DFT results

DFT-r2SCAN run on HfLi4O6Pt in C2 finished: electric field gradient (EFG) Vzz at hafnium nuclei = 4.25 ×10²¹ V/m², asymmetry parameter of the electric field gradient at Hf = 0.47, absolute value of the nuclear quadrupole coupling constant of hafnium = 346 MHz, highest pure quadrupole resonance frequency of hafnium = 72.5 MHz
DFT-r2SCAN run on B3Ir3Pt in R-3 finished: electric field gradient (EFG) Vzz at boron nuclei = 1.04 ×10²¹ V/m², asymmetry parameter of the electric field gradient at B = 0.45, absolute value of the nuclear quadrupole coupling constant of boron = 1.02 MHz, highest pure quadrupole resonance frequency of boron = 0.529 MHz
r2SCAN+U run on AgCuF3 in C2/c finished: electric field gradient (EFG) Vzz at silver nuclei = -3.73 ×10²¹ V/m², asymmetry parameter of the electric field gradient at Ag = 0.66, electric field gradient (EFG) Vzz at copper nuclei = -22.3 ×10²¹ V/m², asymmetry parameter of the electric field gradient at Cu = 0.58, absolute value of the nuclear quadrupole coupling constant of copper = 119 MHz, highest pure quadrupole resonance frequency of copper = 62.5 MHz
DFT-r2SCAN run on Mo6Ta in I4/mmm finished: electric field gradient (EFG) Vzz at tantalum nuclei = 3.57 ×10²¹ V/m², asymmetry parameter of the electric field gradient at Ta = 0.00, absolute value of the nuclear quadrupole coupling constant of tantalum = 273 MHz, highest pure quadrupole resonance frequency of tantalum = 58.6 MHz
DFT-r2SCAN run on Ba5Ga5Si in P-6m2 finished: electric field gradient (EFG) Vzz at silicon nuclei = -0.31 ×10²¹ V/m², asymmetry parameter of the electric field gradient at Si = 0.00
DFT-r2SCAN run on AgAl3As2Se2 in P-4m2 finished: electric field gradient (EFG) Vzz at selenium nuclei = -16.4 ×10²¹ V/m², asymmetry parameter of the electric field gradient at Se = 0.57
DFT-r2SCAN run on Ca4PbSn in P4/mmm finished: electric field gradient (EFG) Vzz at calcium nuclei = -0.092 ×10²¹ V/m², asymmetry parameter of the electric field gradient at Ca = 0.91, absolute value of the nuclear quadrupole coupling constant of calcium = 0.091 MHz, highest pure quadrupole resonance frequency of calcium = 0.018 MHz, electric field gradient (EFG) Vzz at lead nuclei = 0.42 ×10²¹ V/m², asymmetry parameter of the electric field gradient at Pb = 0.00
r2SCAN+U run on nickel aluminate in Imma finished: electric field gradient (EFG) Vzz at nickel nuclei = 1.94 ×10²¹ V/m², asymmetry parameter of the electric field gradient at Ni = 0.08, absolute value of the nuclear quadrupole coupling constant of nickel = 7.59 MHz, highest pure quadrupole resonance frequency of nickel = 3.80 MHz